1. α-cristobalite SiO2(101) with 4.9 single silanols per nm², reaction O-Ru(C5H5)* + H2O → O-Ru(OH)* + CpH (co-reactant's ligand exchange; following O-H* + RuCp2 → O-Ru(C5H5)* + CpH; the grafted Ru is bonded to one O and one OH of the surface), 1.63 nm² cell: ωB97M-V//r2SCAN+rVV10 (remark: r2SCAN+rVV10 missed its lab check on barriers; a lower path may exist; a spin crossing wasn't calculated) Ea from the adsorbed state 1.87 eV, ΔE‡ measured from the infinitely separated reactants 0.93 eV, reverse barrier relative to an intermediate state 0.56 eV, overall barrier height, largest energy difference between any state and a later, higher one, counting desorption 3.31 eV
2. Si(001)-(2×1):H surface with SB steps of the rebonded type, bare only at the reaction site, reaction NH3(g) → NH2* + H* (dissociative adsorption) at the two atoms of the upper terrace's last dimer (bare Si and bare Si), A = 4.73 nm² per surface cell: HSE06-D3(BJ)//r2SCAN+rVV10 (remark: r2SCAN+rVV10 missed its lab check on barriers) Ea from the adsorbed state 0.78 eV, ΔE‡ measured from the infinitely separated reactants -0.47 eV, barrier for the reverse reaction 1.78 eV